Task: estimate the HSE06+D3 result for Li2SiOS2 (Cmc2_1, No. 36).
Answer: calculated direct gap Eg^dir 5.01 eV, mass density 2.18 g/cm3 and energy above the lowest-energy combination of other phases 35 meV/atom

Task: estimate the Boltzmann equation in the hybrid HSE06 result for CuBe2GaTe4 (I-42m, No. 121) (temperature: 300).
Answer: orientationally averaged κph at T = 300 K from the BTE with HSE06 force constants 18.71 W/m·K, lattice thermal conductivity along the least conductive direction at 300 K (BTE, HSE06) 16.90 W/m·K, max-to-min anisotropy ratio of the phonon thermal conductivity at 300 K from HSE06 BTE calculations 1.16, HSE06 mean relative line width of the phonon modes at 300 K from the Peierls-Boltzmann equation 0.70 % and wave-like tunneling fraction of κL at 300 K from the Boltzmann transport equation with HSE06 0.41 %

Q: What does r²SCAN give for DyZr3Ir2 (Fd-3m, No. 227)?
A: The average volume per atom is 21.4 A^3/atom.

Task: estimate the an optimally tuned hybrid (PBE-based, with a spin-orbit correction) result for kesterite Ag2ZnGeS4 (I-4).
Answer: calculated optimally tuned hybrid-functional separation between the lowest direct gap and the fundamental gap 0.00 eV

Task: estimate the r²SCAN result for Ca3GeN3 (R-3, No. 148).
Answer: K0 82 GPa

Task: estimate the DD-RSH-CAM with spin-orbit coupling result for CuMg2InS4 (Pmn2_1, No. 31).
Answer: calculated bandgap 3.39 eV

Task: estimate the r²SCAN result for Ba4PbBi3O12 (C2/m, No. 12).
Answer: mass density 7.98 g/cm3, energy above the lowest-energy combination of other phases 5 meV/atom, E_coh 4.57 eV per atom and Fermi-level density of states 0.09 per eV per atom

Task: estimate the r²SCAN result for MgCdSn2P4 (I-4, No. 82).
Answer: electronic dielectric permittivity εel (r2SCAN meta-GGA) 9.21

Q: What does an optimally tuned hybrid (PBE-based, with a spin-orbit correction) give for PbCuAsS3 (Pmn21)?
A: The calculated optimally tuned hybrid-functional separation between the lowest direct gap and the fundamental gap is 0.03 eV.

Q: What does r²SCAN give for Sc4ZrN4 (I4/m, No. 87)?
A: The E_form is -1.90 eV per atom.

Q: What does HSE give for La3GaSe6 (Cmc2_1, No. 36)?
A: The calculated direct gap Eg^dir is 2.52 eV.

Q: What does r2SCAN+rVV10 give for Ga3S4 (P-43m, No. 215)?
A: The average volume per atom is 22.0 A^3/atom.